DFT results

1. GeWO4 (space group P2/c): HSE06 hybrid DFT calculated minimum direct band gap 3.14 eV
2. monoclinic LiSbSiO5 (space group No. 9): r2SCAN, at 0 K, by one route P_sp 5.1 μC/cm²
3. monoclinic InTeI (space group No. 14): HSE06 hybrid DFT calculated energy gap 2.41 eV
4. hexagonal ordered BaAlGe0.5Si0.5 (space group No. 187): DFT (PBEsol) logarithmically averaged phonon energy ħω_log 7.0 meV, intrinsic London penetration depth 87 nm, clean-limit coherence length 37 nm, spread of SC gap Δ(k) over the FS 32 %, λ × mean-squared phonon energy 163 meV²
5. monoclinic SnOs2Se3 (space group No. 4): a learned potential, on a structure that the potential relaxed and DFT didn't volume after relaxation with a machine-learning interatomic potential instead of DFT 19.01 Å³ per atom, E_f (MLIP energy and geometry, not DFT-relaxed) -0.117 eV/atom, machine-learned force field energy above the hull of competing phases (MLFF-optimised geometry, not optimised by DFT) 211 meV per atom
6. orthorhombic PdBr4Cl2 (space group No. 71): r2SCAN+rVV10 electric field gradient V_zz at the Br site 105.88 10²¹ V/m², η_Q(Br) 0.01, NQR transition frequency ν(⁷⁹Br) 395.15 MHz, quadrupole coupling constant (QCC) of bromine-79 790.29 MHz
7. LuRu (space group Pm-3m): DFT (PBEsol) phonon-limited resistivity along the most conductive direction at 300 K 8.66 μΩ cm, ratio of the resistivity along the least conductive direction to that along the most conductive 1.00, phonon-limited electrical resistivity at 77 K from the Ziman formula 1.58 μΩ cm, phonon-limited temperature coefficient of resistivity α (300 K) 0.35 % per K, Drude scattering time τ at 300 K 10.7 fs, unscreened plasma energy ħω_p calculated with the PBEsol functional 7.25 eV
8. monoclinic Ca3Zn6Ga5 (space group No. 12): r2SCAN meta-GGA net magnetic moment μ 0.00 μ_B/atom